* thermal ALD of Ir on Ir(111) from Ir(C2H4)2(acac), then H2O, doses: 10 Pa for 2 s then 100 Pa for 10 s, with 5 s purges, acac: acetylacetonate: a mean-field microkinetic model on optB88-vdW//rev-vdW-DF2 (worse than guessing on published processes) (remark: this model missed its lab check; the model has no sink for the precursor's carbon, so any that stays limits growth; self-limited growth) net Ir growth per cycle (300 °C) 3.1 atoms/nm²
* thermal ALD recipe for IrSi (pulse order: CpIr(ethylene)2, SiH4) on IrSi(011) with Si surface termination (b < a < c cell), doses: 10 Pa for 2 s then 100 Pa for 10 s, with 5 s purges: a mean-field microkinetic model on r²SCAN+rVV10//rev-vdW-DF2 (worse than guessing on published processes) (remark: this model missed its lab check; growth from the precursor alone may be false; the model has no sink for the precursor's carbon, so any that stays limits growth; self-limited growth, off the film's composition, with solid SiC favoured) net Ir growth per cycle (400 °C) 1.3 atoms/nm², net Si growth per cycle (400 °C) 2.2 atoms/nm²